Simulation summary

compound	system	method	remark	result
β-Si3N4 (0001) facet functionalized with NH2 at 6.0/nm² and NH at 6.0/nm²	N atom (in C2CoNO3; bonded to O and Co) of the adsorbed product of the step Co(CO)3(NO) → Co(CO)2(NO)* + CO, coverage 0.67 per nm²	r2SCAN on r2SCAN+rVV10 geometries	the product may have lower forms	ground-state partial charge on N from Bader analysis 0.13 e
bare cubic TaN(100), distorted	C atom (bonded to N and 3 C; one of 2 alike) of intact adsorbed SiH2(NHtBu)2, coverage 0.65 per nm²	r2SCAN+rVV10	the thin slab distorts; the surface is metastable, as it has a lower form	d_C-N 1.51 Å; shortest C-C bond distance 1.52 Å; longest C–C bond 1.53 Å; height above the topmost non-hydrogen atom of the adsorbate-free surface 2.9 Å
Ru(tmm)(CO)3 adsorbed on Al-terminated RuAl(100) precovered with 6.2 CH3 per nm²	1.61 nm² cell, tmm: trimethylenemethane	rev-vdW-DF2	this method missed its lab check on clean surfaces	binding energy to the surface (negative if bound) -0.62 eV; change in adsorbate binding energy from the clean surface (positive = weakened, negative = strengthened) 0.91 eV
reactant complex of the gas-phase ligand exchange Sc(MeCp)3 + AlCl3 → Sc(MeCp)2Cl + Al(MeCp)Cl2	singlet	PW6B95-D3(BJ)//ωB97X-D3(BJ)	not checked against measurements	enthalpy relative to the separated reactants at 298 K -114.7 kJ/mol
Si on C's site near the interface of Al2O3 on 4H-SiC(0001)	3.2 Å into the 4H-SiC from interface 2, the C face, (000-1), of 4H-SiC against Al2O3, at a site bonded to 4 Si	HSE06	one site in one model; this method missed its lab check	(0/-2) charge transition level above the VBM of amorphous Al2O3 4.91 eV; CTL (0/-2) depth below the a-Al2O3 CBM 0.53 eV
a-InGaO (In:Ga = 1:5)	O atom (bonded to 3 Ga; 3.58 Å from the defect) at an O vacancy holding one H (charge -1; as H on metal; the missing O was bonded to 3 Ga; nearest metals Ga at 1.8 Å, Ga at 1.8 Å, Ga at 2.0 Å, Ga at 3.3 Å and Ga at 3.6 Å)	r²SCAN	such values missed their lab check; a learned potential made the glass; metals trap two of the electrons, and in HSE06 such forms are almost never as stable as charge +1	oxygen-17 quadrupolar coupling C_Q 6.97 MHz; electric-field-gradient (EFG) asymmetry η 0.43
product-complex minimum on the gas-phase potential energy surface for the protolysis Hf(CH3O)3I + HI → Hf(CH3O)2I2 + CH3OH	singlet	ωB97X-D3(BJ)	-	r_H–O (bond formed during the reaction) 0.97 Å; MBO of the H–O bond that forms in the reaction 0.93
Pbcn-phase Hf0.75Zr0.25O2 with Ti substituting 6.25% of the cations	stress-free, one quasi-random Hf23Zr7Ti2O64 cell	r²SCAN	not checked against measurements	ΔE vs. Pca2_1 11.1 meV per formula unit